DFT results

Task: estimate the r²SCAN+rVV10 result for a free-standing (110) slab of tetragonal (P42/nmc) Hf0.5Zr0.5O2 with 7 cation layers (Miller indices referred to a 3.6 × 3.6 × 5.2 Å cell, alternating Hf and Zr planes, clean surface) (remark: not checked against measurements; the film left that phase as it relaxed, and what it became depends on the search).
Answer: CN_eff (cation layer 7 from the higher-E_vac side) 4.9

Task: estimate the r²SCAN+rVV10 result for an isolated slab with 10 metal-atom layers built from bulk ferroelectric Pca21 ZrO2 in the (011) orientation (polar c axis, bare surfaces, positive and negative faces defined by the polarization before relaxation) (remark: not checked against measurements; the film left that phase as it relaxed, and what it became depends on the search).
Answer: layer-resolved ECoN, cation layer 7 from the positive (P+) polar surface 6.4, layer-resolved ECoN, cation layer 8 from the positive (P+) polar surface 6.3, layer-resolved ECoN, cation layer 9 from the positive (P+) polar surface 6.5 and layer-resolved ECoN, cation layer 10 from the positive (P+) polar surface 5.6

Task: estimate the r²SCAN+rVV10 result for a free-standing (112) slab of tetragonal (P42/nmc) HfO2 with 8 cation layers (2 oxygen per 36 Å² of each face exchanged for 2 fluorine apiece, indices for lattice parameters 3.6, 3.6 and 5.2 Å) (remark: not checked against measurements; it may have no barrier to the lower form; only metastable).
Answer: CN_eff (cation layer 7 from the higher-E_vac side) 6.6 and CN_eff (cation layer 8 from the higher-E_vac side) 5.3